We ran r²SCAN+rVV10 on PdV2Se2S4 [C2/m] and found that its bulk modulus B_0 is 45 GPa.
When Hf3SiC2 [P6_3/mmc, #194] is calculated with DFT (r2SCAN), the bulk modulus B_0 is 190 GPa.